Simulation summary

| Compound | Space group | Method | Shear modulus [GPa] | Young's modulus [GPa] |
|---|---|---|---|---|
| Ca₂₄Ru₅VO₃₆ | P3̄ | DFT (r2SCAN) | 59 | 153 |
| Ni₇PtSi₈ | P1̄ | r2SCAN+rVV10 | 91 | 235 |
| Mg₈Al₈SbO₈N₇ | P1 | DFT (r2SCAN) | 66 | 170 |
| ZrCuSn | Pnma | r2SCAN+rVV10 | 60 | 154 |
| Ca₅UN₅ | C2/m | r2SCAN+rVV10 | 70 | 173 |
| Mg₂Ga₂Te₅ | P3̄m1 | r2SCAN+rVV10 | 18 | 46 |
| Sc3Ni4Al | R-3m | DFT (r2SCAN) | 52 | 138 |
| BaGaSi | P6̄m2 | DFT (r2SCAN) | 44 | 103 |
| Sc₆Ru₇Ga₁₆ | Fm3̄m | r2SCAN+rVV10 | 63 | 165 |
| V₃Te₂ | I4/mmm | DFT (r2SCAN) | 22 | 56 |
| Cu3SiO4 | Cccm | r2SCAN+U+rVV10 | 23 | 64 |
| Er₂(SeO₃)₃ | P1̄ | DFT (r2SCAN) | 28 | 71 |
| NbCrAl | Amm2 | DFT (LDA) | 91 | 236 |
| TiNbSi | Fmmm | DFT (r2SCAN) | 119 | 291 |
| Ba₂Bi₂O₅ | P2₁/c | DFT (r2SCAN) | 25 | 64 |
| Ni₇TiO₁₆ | P3̄m1 | r2SCAN+U+rVV10 | 51 | 126 |